According to DFT (LDA), CuPt-ordered In2AsSb (+0.8% (11-20) biaxial strain) has an energy relative to the unstrained cell of 1.198 meV/atom and a mean in-plane stress, positive in tension of 0.770 GPa.

At the MACE-MPA-0 (machine-learned potential) level, C1 Hf3 N2 (I4/mmm, #139) shows a lowest optical phonon at the zone centre (negative if imaginary) of 110.0 cm⁻¹.

According to DFT (LDA), a 2D sheet of indium scandium sulfide InScS3 (in the BiScS3 lattice) has an ionization energy of 6.90 eV.

At the DFT-HSE06 level, the bismuth vanadium selenide BiVSe4 (P-6m2, #187) shows a magnetic moment of 0.17 μB per atom.

At the PET-OMat-S (machine-learned potential) level, the zirconium vanadium nitride ZrVN2 (Pmmn, #59) (remark: without LO-TO splitting) shows a highest zone-center phonon of 641 cm⁻¹.

At the DFT-PBEsol level, As2 Hf2 S1 (P-3m1, #164) shows a volume of 21.3 Å³ per atom.

At the WC level, a sheet of SnGeSSe (+2% uniaxial strain along a shortest lattice vector, other dimensions held) shows an ionization energy of 4.86 eV.

At the DFT-PBEsol level, the hafnium molybdenum oxide HfMoO5 (I4mm, #107) shows a formation energy of -2.53 eV per atom.

According to vdW-DF2, the lanthanum bismuth oxide LaBi3O8 (Cm, #8) (+4.5% (100) biaxial strain) has a hole mass (harmonic mean over directions) of 2.633 m_e.

According to SevenNet-l3i5+D3(BJ) (machine-learned potential), the indium gallium aluminum oxide InGa2AlO6 (Cm, #8) has a volume of 11.3 Å³ per atom.

At the DFT-r2SCAN level, Ge2 Hf1 O8 Zr1 (C2/m, #12) shows a hole mass (harmonic mean over directions) of 1.720 m_e.

According to DFT-PBE, the aluminum niobium oxide AlNbO4 (P2_1, #4) has a mean distance from the Al site to its 7 nearest neighbours of 2.081 Å.

At the GLLB-SC level, PbSnSSe (Pm) (-2% biaxial strain in the (001) plane) shows a hole mass (harmonic mean over directions) of 0.569 m_e.

At the vdW-DF-cx level, Br6 K3 P1 (Fm-3m, #225) shows a calculated band gap of 2.56 eV.

According to DFT-PBEsol, the lithium calcium gallium telluride Li3CaGaTe4 (P-43m, #215) has a bulk modulus of 33 GPa.

According to DFT-PBE, Mg5 Se2 Te3 (C2/m, #12) (applied [100]–[010] shear of +1.12%) has an energy relative to the unstrained cell of 0.314 meV/atom and a shear stress of 0.369 GPa.